Calculated properties

With WC, we obtain for Rb2PdCdHgCl8 (Cm) (remark: doubtful: the cell and its end members may not have kept one structure) an energy of mixing from Rb2PdHg2Cl8 and Rb2PdCd2Cl8 in the C2/m structure of 1.318 meV/atom.